Calculated properties

At the DFT-r2SCAN level, AcO₄Pa in No. 59 shows a net spin moment of 0.0 Bohr magnetons per atom.

According to rev-vdW-DF2, AgDyS₂ in No. 166 (remark: 4f moments left out) has a net spin moment of 0.0 Bohr magnetons per atom.

According to DFT-r2SCAN, Ca2MnTaO6 in P21/m has a net spin moment of 0.0 Bohr magnetons per atom.

At the r2SCAN+rVV10 level, BrScSe in No. 156 shows a net spin moment of 0.0 Bohr magnetons per atom.

According to r2SCAN+U, Co₃O₆V in No. 146 has a net spin moment of 0.0 Bohr magnetons per atom.

According to r2SCAN+rVV10, ClHg in No. 43 has a net spin moment of 0.0 Bohr magnetons per atom.

At the PBE+U level, CrF₆Nb in No. 139 shows a net spin moment of 0.0 Bohr magnetons per atom.

According to r2SCAN+U, NiO₁₂Re₂Sr₄ in No. 166 (remark: the magnetic order is undecided) has a net spin moment of 0.1 Bohr magnetons per atom.

At the DFT-r2SCAN level, Ca₂Ir₃Mg in No. 194 (remark: the magnetic order is undecided) shows a net spin moment of 0.1 Bohr magnetons per atom.

According to DFT-r2SCAN, Nb₂P₃Ru in No. 155 has a net spin moment of 0.0 Bohr magnetons per atom.

According to DFT-r2SCAN, F₆MnOs in No. 2 has a net spin moment of 0.4 Bohr magnetons per atom.

At the DFT-r2SCAN level, CoH₂Ni₂ in No. 71 shows a net spin moment of 0.0 Bohr magnetons per atom.

According to DFT-HSE06, Li2ZnO2 in Fdd2 has a net spin moment of 0.0 Bohr magnetons per atom.

At the DFT-r2SCAN level, Ba₂C₆CdN₆ in No. 164 shows a net spin moment of 0.0 Bohr magnetons per atom.

At the DFT-r2SCAN level, MnO₁₂Rb₂Sb₄ in No. 12 (remark: the magnetic order is undecided) shows a net spin moment of 0.0 Bohr magnetons per atom.

At the r2SCAN+rVV10 level, TlTe2 in Pmmm shows a net spin moment of 0.0 Bohr magnetons per atom.

At the DFT-r2SCAN level, B₃NiW₂ in No. 63 shows a net spin moment of 0.0 Bohr magnetons per atom.

At the DFT-HSE06 level, O₄Tl₂W in No. 164 shows a net spin moment of 0.0 Bohr magnetons per atom.

At the r2SCANh level, Mg2SnGeP4 in I-4 shows a net spin moment of 0.0 Bohr magnetons per atom.

At the DFT-HSE06 level, OSr₂Te in No. 122 shows a net spin moment of 0.0 Bohr magnetons per atom.

According to DFT-r2SCAN, Bi₃Ni in No. 62 has a net spin moment of 0.0 Bohr magnetons per atom.

At the r2SCAN+U level, TiTaO4 in I41md shows a net spin moment of 0.0 Bohr magnetons per atom.

At the r2SCANh level, AgFSSr in No. 129 shows a net spin moment of 0.0 Bohr magnetons per atom.

At the DFT-r2SCAN level, Ba₃Nb₂O₉Sr in No. 176 shows a net spin moment of 0.0 Bohr magnetons per atom.

According to DFT-PBE, As₆Ca₄Rh₇ in No. 229 has a net spin moment of 0.0 Bohr magnetons per atom.

According to r2SCAN+U, Rb2CrI4Br in I4mm (remark: the magnetic order is undecided) has a net spin moment of 0.4 Bohr magnetons per atom.

According to DFT-r2SCAN, PPaRh in No. 164 (remark: the magnetic order is undecided) has a net spin moment of 0.1 Bohr magnetons per atom.

According to DFT-PBE, cerium brannerite (CeO₆Ti₂) has a net spin moment of 0.0 Bohr magnetons per atom.

At the DFT-r2SCAN level, Cr₂Se₆V₃ in No. 162 (remark: the magnetic order is undecided) shows a net spin moment of 0.0 Bohr magnetons per atom.

At the DFT-PBE level, AsIn in No. 194 shows a net spin moment of 0.0 Bohr magnetons per atom.

At the r2SCAN+rVV10 level, Hg₃O₈Re₂ in No. 2 shows a net spin moment of 0.0 Bohr magnetons per atom.

According to DFT-r2SCAN, Hf2S3 in C2/m has a net spin moment of 0.0 Bohr magnetons per atom.